Simulation summary

formula & case & theory & remark & result \\
\hline
carbon dangling bond with three silicon back bonds near the interface between SiO₂ and the polar surfaces of 4H-SiC & 0.8 Å into the 4H-SiC from interface 2, the C face, (000-1), of 4H-SiC against SiO2, total charge 0, reaction: C-H + NH3 → C-NH2 + H2 & RPBE & one path at one site in one model; not checked against measurements & forward barrier 4.68 eV; reverse barrier 3.06 eV; reaction energy (final less initial state) 1.62 eV \\
amorphous SiO₂ slab carrying 4.1 F atoms per nm² of surface & etch step (*O)SiF3 + HF(g) + H2O(g) → *OH + H2O(g) + SiF4(g) (HF breaking the last Si-O back bond, with H2O as the proton's relay; once the site has reacted with 1 HF), reacting Si initially has nearest neighbors F at 1.56, 1.57 and 1.57 Å and O at 1.61 Å and loses its bond to the one at 1.61 Å, 1.45 nm² cell & r2SCAN+rVV10 & one patch of a glass that a learned potential made; one site of one small amorphous model; the surface is metastable, as it has a lower form & change in the cell's outward dipole (after the step, with any gaseous product gone, from the surface before the step) 0.44 e Å \\
A-lanthana & Ge_La-V_La, charge -1, spin 1/2, about C1 symmetry, nucleus: O with 5 La at 2.59 to 2.88 Å and 3 O at 2.66 to 2.97 Å, with the most spin & PBEsol on HSE06 geometries & this charge is never the stable one & isotropic ¹⁷O hyperfine coupling a -25.9 MHz; axial ¹⁷O hyperfine coupling b (A∥ = a + 2b) -89.5 MHz; quadrupole coupling eQVzz/h of ¹⁷O -10.2 MHz; net spin on the atom (in its Voronoi cell) 0.620 electrons \\
tetragonal perovskite BTO & Auᵢ & DFT-HSE06 & the perfect host is probably unstable at 0 K; a lower state may be missing; spin-orbit coupling matters here, and is left out; less sure for a partly filled d or f shell; the host's gap is unsure; this method missed its lab check & transition level above valence band (+3/+1) 2.31 eV; transition level below conduction band (+3/+1) 1.04 eV \\